Calculated properties

- VFePd₂ in P4/mmm: r²SCAN mean Bader charge (V) 1.09 e, mean Bader charge (Fe) 0.36 e, mean Bader charge (Pd) -0.73 e
- Pd4Cu3As2 in P-3m1: r²SCAN colour CIELAB (L*) 76, colour CIELAB (a*) -2, colour CIELAB (b*) 3, colour CIELAB (C*) 4